Calculated properties

tetragonal MgO<sub>4</sub>V<sub>2</sub> (I4<sub>1</sub>/a, tetragonal) by r²SCAN+U -> electron effective mass in the ab plane 13 m₀, effective electron mass in the c direction 9.6 m₀